Simulation summary

When Al₄As₄InN (space group R3m, no. 160) is calculated with PBEsol, the E_f is -0.29 eV atom⁻¹.
When ordered Ge₀.₂Sn₀.₈S (space group R-3m, no. 166) is calculated with HSE06, the E_f is -0.30 eV atom⁻¹.